Computed values

formula & symmetry & system & method & result \\
\hline
rock-salt TiC & - & +0.75% (001) biaxial strain & PW91 & density of electronic states g(E) within roughly 0.2 eV on either side of the Fermi level 0.148 states/eV per atom \\
EuZnAlP2 & No. 11 & uniaxial strain ε = +0.75% along [010] & DFT (PBE) & cell volume per atom 19.9 Å³ per atom \\